Computed values

interstitially dissolved B at the (103)[010] symmetric tilt boundary in C11b WSi2, area per solute atom of 1.00 nm² by r²SCAN (remark: not checked against measurements) => E_seg at the most stable site, relative to a bulk WSi2 interstitial site (negative = bound) -1.84 eV